BaAl4 (I4/mmm) / PBEsol, quasi-harmonic to first order / mean linear thermal expansion at 300 K by PBEsol 15.0 10⁻⁶/K / mean linear thermal expansion from 300 to 1000 K by PBEsol 15.9 10⁻⁶/K / mean Grüneisen parameter at 300 K by PBEsol 1.44 / thermal pressure coefficient at 300 K by PBEsol 2.40 MPa/K
ordered CaGa1.5Al0.5 (P-6m2) / r2SCAN / volume 23.1 Å³ per atom
Cu2Zr5Te12 (P-3m1) / PBEsol / volume 28.1 Å³ per atom
GeSbAs (Pnma) / r2SCAN / volume 26.7 Å³ per atom
NaTl3Se4 (P4/mcc) / r2SCAN+rVV10 / volume 26.9 Å³ per atom
SrPtSb-type BaPtAs / PBEsol, harmonic / lowest optical phonon at Γ (negative if imaginary) by PBEsol 72 cm⁻¹ / highest phonon at Γ without the LO shift by PBEsol 201 cm⁻¹ / lowest phonon among the waves that double the cell (negative if imaginary) by PBEsol 49 cm⁻¹ / most imaginary phonon (negative, or 0 if there is none) by PBEsol 0 cm⁻¹ / top of the phonon spectrum by PBEsol 213 cm⁻¹ / mean phonon frequency by PBEsol 102 cm⁻¹
NaICl4 (I4/mcm) / HSE06 / calculated band gap 3.21 eV
SbPSO7 (P1) / r2SCAN+rVV10, calibrated / isomer shift of ¹²¹Sb -8.24 mm/s
KAlTe2 (I-42d) / a calculation of effective masses (r2SCAN on HSE06's structure, without spin-orbit coupling) / mean hole mass in r2SCAN 0.74 mₑ / density-of-states mass of the electrons 0.31 mₑ / electron mass in the lightest direction 0.30 mₑ / electron mass in the heaviest direction 0.38 mₑ / electrons' distance to the next band at their edge 0.54 eV / density-of-states mass of the holes 0.73 mₑ
SnS2 (I41/amd) / r2SCAN+rVV10 / net magnetic moment 0.00 μB per atom
CaZrN2 (R-3m) / r2SCAN / electronic permittivity by r2SCAN 8.59
Na3AuTe2 (Ibam) / r2SCAN / electronic permittivity by r2SCAN 4.75
MgCdTi2O6 (R3) / a calculation of effective masses (r2SCAN on HSE06's structure, without spin-orbit coupling) / hole mass in the lightest direction 1.39 mₑ / hole mass in the heaviest direction 2.40 mₑ / holes' distance to the next band at their edge 0.27 eV / electrons' least distance to the next band, among the states near their edge 0.14 eV / holes' least distance to the next band, among the states near their edge 0.04 eV
Pb3Hf2O7 (Fmm2) / r2SCAN with spin-orbit coupling / Rashba coefficient of the valence edge in r2SCAN 0.29 eV Å / valley splitting of the valence edge in r2SCAN 0.000 meV
Li2NiF4 (I4/mmm) / r2SCAN+U / net magnetic moment 0.00 μB per atom
Ca2MgCd2 (P4/mbm) / r2SCAN / volume 28.5 Å³ per atom
anti-Ruddlesden-Popper Sr4Sb2O (I4/mmm) / r2SCAN, averaged at 300 K / mean hole mass 0.50 mₑ
LiYCu2P2 (P-3m1) / PBEsol with the coupling to phonons / Sommerfeld coefficient γ 1.23 mJ/(mol K²)
CsSnBr3 (Cmc21) / r2SCAN+rVV10 / calculated band gap 3.54 eV
BaPtBi3 (I4mm) / PBEsol / net magnetic moment 0.00 μB per atom
K3AgO2 (Ibam), temperature: 300 / r2SCAN / share of the heat-carrying phonons' scattering that is by four-phonon collisions at 300 K by the Boltzmann equation in r2SCAN 13 % / free path beyond which half of the heat is carried at 300 K by the Boltzmann equation in r2SCAN 6.8 nm
CsK2Cu3P2 (R-3m) / HSE06 / calculated band gap 1.99 eV
Pb(PF6)2 (P-4m2) / at 1064 nm, r2SCAN carried to HSE06's gap by Miller's rule / largest d for like polarisations at 1064 nm 0.90 pm/V / powder's d at 1064 nm 0.66 pm/V / phase-matched d²/n³ at 1064 nm 0.13 pm²/V² / phase-matched effective d at 1064 nm in the best direction 0.60 pm/V
epsilon-TiH2 / PBEsol / net magnetic moment 0.00 μB per atom
K2CN2 (C2/m) / r2SCAN+rVV10 / density 2.24 g/cm³ / energy above competing phases -167 meV/atom / cohesive energy 4.46 eV/atom
Sc2Zr3S7 (P-1) / r2SCAN / net magnetic moment 0.00 μB per atom
kotoite-type Cd3(BO3)2 / r2SCAN / hole mass in the heaviest direction 3.65 mₑ / holes' distance to the next band at their edge 0.80 eV / electrons' least distance to the next band, among the states near their edge 1.85 eV / holes' least distance to the next band, among the states near their edge 0.52 eV / distance from the electrons' edge to the other spin's 0.00 eV / distance from the holes' edge to the other spin's 0.00 eV
AcBiTe (Pnma) / r2SCAN / density 8.65 g/cm³ / energy above competing phases 43 meV/atom / cohesive energy 4.09 eV/atom
hexagonal LiI / r2SCAN / largest coupling of a longitudinal thickness vibration 2.6 % / largest longitudinal piezoelectric strain coefficient 12.4 pC/N / largest longitudinal piezoelectric stress coefficient 0.17 C/m² / largest transverse coefficient e31,f of a clamped film 0.17 C/m² / largest longitudinal piezoelectric voltage coefficient 255.2 mV m/N / largest harvesting figure e31,f²/ε 0.6 GPa
ordered Ba0.5Sr0.5 (Pm-3m), species: O2 / r2SCAN / energy given off on taking up O2 11.89 eV per molecule / mass that the first step takes up as O2 7.1 %
YbPdAl (Pnma) / r2SCAN / net magnetic moment 0.00 μB per atom
K2Ca2NF3 (R-3m) / HSE06 / calculated band gap 2.50 eV